In substituting for Ga at the 180° domain wall on (21-30) in wurtzite GaN, IDB* with kinks 2.5 u.c. apart, migration step = shift of the existing kinks, q = 0, A_wall = 87 Å² per defect | r2SCAN+rVV10 (remark: not checked against measurements) | defect–domain-wall binding energy (positive = attractive): 0.018 eV | magnitude of the energy change of the defect from one domain to the other: 0.000 eV
CH3CH2CH2C* → CH2CH2CH2C* + H* on Ru(0001) | RPBE//rev-vdW-DF2 | reaction barrier measured from the adsorbed reactant: 0.90 eV
low quartz (silica), Vac_Si, total spin moment of 1 μB in the -3 charge state and 0 μB in the -4 charge state, with a metastable structure in the -4 charge state | DD-r2SCAN (remark: an unsure charge correction) | ε(−4/−3) − Ev: 7.03 eV | Ec − ε(−4/−3): 3.55 eV
c-[CCCH2CHCHCHCH2CH]* + O* → c-[CCCH2CHCHCCH2CH]* + OH* on Rh(211) | r2SCAN+rVV10//rev-vdW-DF2 (remark: not checked against measurements; the slab's lower magnetic state isn't used) | ΔEr (each adsorbed species calculated separately): 0.20 eV
amorphous 5:1:6 indium-gallium-zinc oxide, O atom (bonded to 4 In; 2.91 Å from the defect) at interstitial H (charge -1; as a hydroxyl; nearest metals Zn at 2.3 Å, In at 2.6 Å, In at 2.8 Å, Zn at 2.9 Å and In at 2.9 Å) | r2SCAN meta-GGA (remark: not checked against measurements; a learned potential made the glass; it may ionize in a larger cell; metals trap two of the electrons, and in HSE06 such forms are almost never as stable as charge +1; without the cell's charged background, about 0.2 eV higher per unit of positive charge; with the core hole its sign may differ) | initial-state O 1s binding energy relative to the average for oxygen in the defect-free film: -0.12 eV | initial-state O 1s core-level binding energy shift relative to the same atom in the defect-free structure: -0.10 eV
bare RuAl (110) substrate, surface Al atom (bonded to 6 Ru and 3 Al, and to In of the adsorbate; level with the adsorbate-free surface's top heavy atom; one of 2 alike) beside reacted InMe3 (split into CH3In (on Al and Ru) and 2 × CH3 (on Al and Ru)), θ = 1.00 nm⁻² | r2SCAN ΔSCF on r2SCAN+rVV10 geometries (remark: its lab check passed, but had no case like this; its calibration, in a metal, may not carry over; other products may be lower) | BE(Al 2p3/2) relative to the Fermi edge with single-line experimental calibration: 71.88 eV
cubic boron arsenide, P_B, neutral charge state | r2SCAN meta-GGA (remark: rough, as its electronic state depends on the k-points) | P self-force constant along the softest principal axis: 12.7 eV/Å² | P self-force constant in the principal direction of intermediate stiffness: 12.7 eV/Å² | on-site force constant of P along the stiffest direction: 14.0 eV/Å²
bare NiSi(010), in the setting Pnma, whose b is the shortest axis, O atom (bonded to C; O-C 1.16 Å) of intact adsorbed Co(CO)3(NO), coverage 0.89 per nm² | r2SCAN ΔSCF on r2SCAN+rVV10 geometries (remark: not checked against measurements; the thin slab distorts; the surface is metastable, as it has a lower form; partly dissociated, with a bond stretched by over 18%; a bond of the surface opens) | O 1s binding energy shift relative to O bonded to C in gas-phase Co(CO)3(NO) (work function of the adsorbate-free surface added): -3.67 eV | O 1s initial-state shift vs. C-bound O in Co(CO)3(NO)(g), adsorbate-free surface work function added: -0.68 eV | core-hole screening part of the O 1s CLS relative to O bonded to C in an isolated Co(CO)3(NO) molecule, with the pre-adsorption surface work function added to the binding energy: -2.99 eV
the reaction Ta(CH3O)2* + H* → Ta(CH3O)* + CH3OH* on Al-terminated Al3Ta(110) | optB88-vdW//rev-vdW-DF2 (remark: this method puts whole depositions too far uphill) | ΔEr (each adsorbed species calculated separately): 1.15 eV
amorphous 4:2:3 indium-gallium-zinc oxide, O atom (bonded to 2 In and 2 Zn; 3.89 Å from the defect) at interstitial H (charge -1; as H on metal; nearest metals In at 2.0 Å, In at 2.0 Å, In at 2.3 Å, Zn at 3.0 Å and Zn at 3.0 Å) | r2SCAN meta-GGA (remark: such values missed their lab check; a learned potential made the glass; usually not the lowest form at this charge; includes a lasting rearrangement of the glass) | NQCC C_Q for ¹⁷O: -1.67 MHz | asymmetry parameter η of the electric field gradient tensor: 0.80
entrance complex for the Ga(C2H4)(C2H5)2 + H2 abstraction channel of the gas-phase H + Ga(C2H5)3 reaction, multiplicity: doublet | ωB97X-D3(BJ) | S − S(separated reactants) at 298 K and 1 bar: -88.6 J/(mol K) | Ga–H distance for the extra bond between the two reactants: 1.59 Å | Ga-H Mayer bond order (extra bond between the reactants): 0.95 | net charge of the first reactant fragment from Hirshfeld population analysis: 0.16 e | spin density summed over the first reactant's atoms: 0.98
the reaction SiH3F* → SiH2F* + H* on Mo(111) | harmonic transition-state theory on RPBE//rev-vdW-DF2 (remark: it probably has a faster way to split) | log10 of the forward rate constant in s⁻¹ at 200 °C: 12.6 | log10 of the forward rate constant in s⁻¹ at 300 °C: 12.6 | log10 of the forward rate constant in s⁻¹ at 400 °C: 12.7 | log10 kb (s⁻¹ per site, unit coverages) at 300 °C: 0.6 | log10 γ at 300 °C, γ = reaction probability per gas-surface collision: 0.0
gaseous OsBr, name: osmium monobromide | B2GP-PLYP-D3(BJ)//ωB97X-D3(BJ) (remark: not checked against measurements; includes a large, rough spin-orbit shift) | vertical IP: 8.43 eV | IE_ad: 8.42 eV | vertical EA: 1.60 eV | adiabatic electron affinity Eea: 1.81 eV
amorphous Si3N4 surface with 4.3 NH2 nm⁻² and 4.3 NH nm⁻², reaction toluidine → C7H8N* + H* (by N-H scission, opening one of the surface's Si-N bonds; toluidine = p-toluidine), lateral cell area: 1.16 nm² | r2SCAN+rVV10 (remark: one patch of a glass that a learned potential made; the slab has a lower form) | QTAIM charge of the reacting Si atom at the transition state: 3.12 e | QTAIM charge of the reacting H atom at the transition state: 0.46 e
amorphous Ta2O5 with 4.7 OH per nm², reaction O-H* + MoF6 → O-MoF5* + HF, 1.27 nm² cell, gas at 10 Pa | transition-state theory on r2SCAN+rVV10 (remark: this method missed its lab check on sticking probabilities; a lower path may exist; a proton moves first, over the path's highest saddle; one patch of a glass that a learned potential made; other bonds change too; the slab has a lower form) | decadic logarithm of the reverse reaction rate constant, k in s⁻¹, at 250 °C: 8.1 | log10 of the reaction probability at 250 °C: 0.0
reaction Al(EtCp)Cl2* → AlCl2* + (EtCp)* on Al/Ir-terminated IrAl(110) | rev-vdW-DF2 | length of the breaking Al-C bond in the transition state: 3.06 Å | imaginary frequency of the transition state (magnitude, rigid slab): 120 cm-1 | net charge on the adsorbate at the saddle point (Bader partitioning): 0.04 e | E_ZPE(TS) − E_ZPE(IS): -0.04 eV
Ti(NH2)Br* → Ti(HBr)(NH)* on N/Ti-terminated TiN(100) | harmonic transition-state theory on r2SCAN+rVV10//rev-vdW-DF2 (remark: the same calculation in rev-vdW-DF2 missed its lab check on barriers) | log10 of the forward rate constant in s⁻¹ at 200 °C: -20.7 | log10 of the forward rate constant in s⁻¹ at 300 °C: -14.5 | log10 of the forward rate constant in s⁻¹ at 400 °C: -10.1 | log10(k_rev/s⁻¹) at 300 °C: 11.5
gas-phase reaction Ru(hfac)2 + H2O → Ru(OH)(hfac) + Hhfac, hfac: hexafluoroacetylacetonato | ωB97M-V//PBE0-D3(BJ) (remark: not checked against measurements; a ground state's spin is unsure) | reaction enthalpy change, ΔH_rxn (298 K): 163.3 kJ/mol | free energy change ΔG for the reaction at 298 K, 1 bar: 141 kJ/mol | free energy change ΔG for the reaction at 500 K, 1 bar: 124 kJ/mol | free energy change ΔG for the reaction at 700 K, 1 bar: 107 kJ/mol
amorphous Al2O3 with a surface fluorine density of 7.2 nm⁻², surface Al atom (bonded to F and 3 O, and to 2 F of the adsorbate; 3.4 Å below the adsorbate-free surface's top heavy atom) beside intact adsorbed WF6, θ = 0.90 nm⁻² | HSE06 ΔSCF on r2SCAN+rVV10 geometries (remark: its lab check passed, but had no case like this; one small patch, and a learned potential made the glass; the surface is metastable, as it has a lower form; its calibration, in a metal, may not carry over; a bond of the surface opens) | Al 2p3/2 core-level binding energy (CLBE, from the surface's pre-adsorption vacuum level, aligned to one measured peak): 81.54 eV
HNMe2 adsorbed on fluorinated β-Ga2O3(010), with 2.9 terminal F and 8.7 bridging F per nm², coverage 0.73 per nm², intact | r2SCAN+rVV10 (remark: the surface is metastable, as it has a lower form) | shortest bond from adsorbate N to surface Ga: 2.03 Å | N-H(ads)···F hydrogen bond length (shortest, H···F): 1.90 Å | maximum adsorption-induced C–N bond length change: 0.038 Å | maximum adsorption-induced C–H bond length change: -0.012 Å | maximum adsorption-induced N–H bond length change: 0.012 Å
barium disilicide (BaSi2) [P6/mmm, No. 191], cell and coordinates from the r²SCAN meta-GGA | LAK + Boltzmann transport with a constant relaxation time (remark: the same calculation in r2SCAN missed its lab check on Hall coefficients for a constant mean free path; the lattice has imaginary phonons at 295 K in one or more functionals; so anisotropic that a polycrystal's value can lie far from the mean) | ordinary Hall coefficient R0 at 295 K in a weak field parallel to a (negative for electron-like carriers): -1.63 ×10⁻¹⁰ m³/C | low-field ordinary RH (295 K, H ∥ c): -1.05 ×10⁻¹⁰ m³/C | ordinary Hall coefficient R0 in the weak-field limit at 295 K, averaged over directions (negative for electron-like carriers): -1.44 ×10⁻¹⁰ m³/C
monoclinic HfO2 [P21/c], Mg on Hf's site next to a vacancy of O, in its lowest form at each charge | HSE06 hybrid DFT (remark: not checked against measurements) | formation enthalpy change ΔHf of the defect (q = -2, EF = E_VBM) at -1.5% hydrostatic volumetric strain: 12 meV | formation enthalpy change ΔHf of the defect (q = -2, EF = E_VBM) at +1.5% hydrostatic volumetric strain: 3 meV | strain-induced shift in formation energy under -2% in-plane biaxial strain on (001), q = -2, EF = E_VBM: 131 meV | strain-induced shift in formation energy under +2% in-plane biaxial strain on (001), q = -2, EF = E_VBM: -145 meV | formation energy relative to the unstrained crystal at -1% strain under [100] uniaxial stress, charge -2, Fermi energy at the valence band edge: 82 meV | formation energy relative to the unstrained crystal at +1% strain under [100] uniaxial stress, charge -2, Fermi energy at the valence band edge: -85 meV
a shorted capacitor of wurtzite AlN (0001) between W(110) electrodes, 10 cation planes thick, bcc W strained to fit the film, abrupt single-domain model, at the interface that the polarization points away from | r2SCAN+rVV10 (remark: not checked against measurements) | d_int (last cation plane of the film to first plane of the electrode): 2.62 Å | electrode rumpling (first atomic layer): 0.05 Å | Bader charge per unit area of the electrode half nearer the interface: 4.09 e/nm² | average atoms-in-molecules (AIM) charge q(N) of the film's outermost nitrogen: -2.16 e | signed distance from the film's outermost cation plane to its outermost nitrogen atom (outward positive): 0.73 Å
gaseous NbCl4(NCO), name: tetrachloro(isocyanato)niobium | PBE0-D3(BJ)//ωB97X-D3(BJ) (remark: not checked against measurements) | vertical IP: 10.71 eV | IE_ad: 9.91 eV | vertical EA: 2.78 eV | adiabatic electron affinity Eea: 3.13 eV | anion vertical detachment energy: 3.41 eV